First-principles data

We ran Boltzmann equation in r2SCAN on Y₃Ga₃Al₂O₁₂ (Ia3̄d) (temperature: 600) and found that its directionally averaged lattice contribution to the thermal conductivity at 600 K (DFT, r2SCAN) is 4.8 W/m-K, its lattice thermal conductivity along the least conductive direction at 600 K (BTE, r2SCAN) is 4.82 W/m-K, its anisotropy factor κ_lat(max)/κ_lat(min) at T = 600 K from the BTE with the r2SCAN meta-GGA is 1.00, its mean relative phonon linewidth at 600 K (BTE, r2SCAN) is 3.40 % and its relative coherence contribution to the lattice thermal conductivity at 600 K (BTE, r2SCAN) is 25.22 %.